DFT results

DFT-r2SCAN gives In4SiS4 in Pa-3 an atomic volume of 25.6 A^3/atom.
r²SCAN+rVV10 gives SnAuZnCuS4 in I-4 a crystal density of 5.71 g/cm3, a formation energy with respect to competing phases of 93 meV per atom and an energy of cohesion of 3.61 eV per atom.
DFT-r2SCAN gives InAgMg14 in P4/mmm a formation energy of -0.03 eV per atom.
the study of doping limits (r²SCAN+rVV10, against HSE06's band edges) gives CsNaS3 in Cmc21 a p-type Fermi level limit above Ev of -0.23 eV.
the study of doping limits (r²SCAN+rVV10, against HSE06's band edges) gives Rb3I2Br in Immm an n-type doping limit below the conduction band minimum of -0.51 eV and a p-type Fermi level limit above Ev of 0.08 eV.
band alignment (HSE06, as a correction to r²SCAN+rVV10) predicts that the (0 0 1) facet of monoclinic NbAlO4 in C2/m has a min(CBO, VBO) with respect to rutile TiO2 (HSE06) of 0.00 eV, an energy barrier for hole transfer from rutile-phase TiO2 calculated with HSE06 of 0.00 eV and a HSE06 conduction band minimum of the most stable surface referenced to the rutile TiO2 CBM of 1.73 eV.
r²SCAN+rVV10 predicts that the (331) surface of Ru2TiGe in Fm-3m has a vacuum work function of 4.37 eV.
DFT-r2SCAN predicts that the (2 0 -1) facet of RuNiNd2 in P2_1/m (spin-paired calculation) has a vacuum work function of 2.81 eV.
DFT-r2SCAN predicts that Ir2Mn in I4_1/amd has a shear modulus μ of 157 GPa and an E of 392 GPa.
HSE06 with 10% exact exchange gives VFeLaCaO6 in Pc (share: 10) a band gap calculated using HSE06 with 10% Hartree–Fock exchange of 0.00 eV.
DFT-HSE06 gives Al2Cu2TeSe3 in C2 a calculated direct band gap of 2.12 eV and a bandgap calculated with spin–orbit coupling (SOC) of 2.03 eV.
r²SCAN+D4 predicts that SiSe in Cmc21 has an energy to create one selenium vacancy on a crystal facet of 2.30 eV.
HSEsol predicts that perovskite TaKO3 has a calculated band-gap energy of 3.55 eV. Experimentally, it has a band gap of 3.5 eV (n-type).
DFT-HSE06 gives HgCu2SiS4 in Pmn2_1 a calculated band-gap energy of 1.69 eV.
r²SCAN, without spin-orbit coupling, at 300 K gives BaTa2O6 in Pbam a DOS effective mass of electrons mde of 2.47 m_e and a DOS effective mass md* for holes of 2.83 m_e.
DFT-HSE06 predicts that ScHo3O6 in Ia-3 (remark: 4f levels left out) has a calculated direct band gap of 5.38 eV.